First-principles data

Task: estimate the ωB97M-V//r2SCAN+rVV10 result for the reaction Zr* + 4 F* + 2 HBr(g) → ZrF2Br2(g) + 2 HF(g) at the added Zr atom (originally bonded to 6 F) on β-ZrF4(100) + 1 ZrF4 unit (1.54 nm² cell) (remark: r2SCAN+rVV10 missed its lab check on which materials etch).
Answer: net reaction energy per atom removed 2.47 eV

Q: What does ωB97M-V//r2SCAN+rVV10 give for the reaction Ga* + 3 F* + 2 C2H6(g) → Ga vacancy + GaF(C2H5)2(g) + 2 HF(g) at a top Ga atom (originally bonded to 5 F) on GaF3 in the amorphous phase (1.39 nm² cell) (remark: r2SCAN+rVV10 missed its lab check on which materials etch; one site of one small amorphous model)?
A: The net reaction energy per atom removed is 4.61 eV.